Simulation summary

| Compound | Space group | Case | Functional | Remark | Calculated E_g [eV] | observed |
|---|---|---|---|---|---|---|
| V2NbWTe8 | #25 | - | HSE | - | 0.00 | - |
| Sc2CoGa | - | (110) surface slab, thickness ≈ 9 Å, Cu substituted for the outermost Ga | HSE | - | 0.00 | - |
| Rb2AuCuTe2 | #12 | (010) slab, thickness t = 8.1 Å | HSE | - | 0.83 | - |
| PdAg3 | #59 | (100) slab, thickness t = 7.0 Å | HSE | - | 0.00 | - |
| MgLa2P2 | - | (100) surface slab, about 12 Å thick, orientation given in the ordered crystal's axes, with samarium in place of the outermost lanthanum | GGA-PBEsol | - | 0.00 | - |
| Mg4ZrAg5 | #123 | (101) slab, thickness t = 12.4 Å | HSE12s | - | 0.00 | - |
| Hf2FeIn | P4/mmm | - | LDA | - | 0.00 | - |
| MoReSe4 | #8 | atomically thin sheet, 2L | r²SCAN | - | 0.00 | - |
| CrB-type YGe | - | - | HSE | - | 0.00 | band gap 0 eV (metallic, no gap) |
| BaYTeSeH | #47 | - | HSE | - | 1.88 | - |
| NbWMo4 | #35 | (100) slab, thickness t = 7.9 Å | HSE | - | 0.00 | - |
| NpSeO5 | #11 | atomically thin sheet, 2L | HSE06+D3(BJ) | doubtful: the result may owe much to the strain of another method's geometry | 3.28 | - |
| NaCl-type NaH | - | - | r²SCAN | - | 4.43 | - |
| In3GaPAs3 | Cm | (010) surface, 4.2 Å film | GW (G0W0 from PBEsol) | - | 2.82 | - |
| Al4P2AsSb | P3m1 | - | HSE | - | 1.05 | - |
| CaSnO3 | Cmcm | (110) surface, 12.0 Å film | LDA | - | 1.54 | bulk CaSnO3 (orthorhombic perovskite): band gap 4.4 eV |
| BaSr2CaZr2Ti2O12 | #160 | - | LC-ωPBE | - | 9.47 | - |
| Fe2Ti3O8 | #12 | - | SOGGA | - | 0.00 | - |
| Y5PtAu4 | #123 | (101) slab, thickness t = 6.9 Å | HSE12s | - | 0.00 | - |
| AgInS2 | #31 | (100) slab, thickness t = 4.1 Å | PBEsol+D3(BJ) | - | 1.67 | bulk AgInS2 (chalcopyrite, I-42d): band gap 1.9 eV |
| GeSi5 | #155 | - | HISS | - | 1.19 | - |
| PdIn2 | #225 | (111) slab, thickness t = 14.7 Å | r2SCAN+D3(BJ) | - | 0.00 | - |
| Sr2SnSb2 | P4/mbm | (100) surface, 16.4 Å film | r²SCAN | - | 0.00 | - |
| NdAlGe2 | P-3m1 | - | HSE12 | doubtful: it relaxed to a cell whose proportions differ from the given one's by over 8% | 0.00 | - |
| CoGaGe | P4/nmm | (001) surface, 10.9 Å film | PBEsol+DMFT | - | 0.00 | - |
| Hf2Co3Ge | - | (10-10) surface slab, about 9 Å thick, orientation given in the ordered crystal's axes, with nickel in place of the outermost cobalt | HSE | - | 0.00 | - |
| MgAuBiTe3 | #11 | (110) slab, thickness t = 7.8 Å | HSE | - | 1.52 | - |
| LiCuAlGaSe4 | #82 | - | HSE | - | 2.03 | - |
| Nb4Ru5Co | C2/m | (100) surface, 13.3 Å film | HSE | - | 0.00 | - |
| La2Co | #166 | - | GGA-PBEsol | - | 0.00 | - |
| BaO | #216 | - | r²SCAN | - | 2.66 | BaO (rocksalt, Fm-3m): band gap 4.0 eV |
| SrCu2SiS4 | #121 | (100) slab, thickness t = 12.3 Å | HSE | - | 2.61 | bulk SrCu2SiS4 (trigonal): band gap 3.4 eV |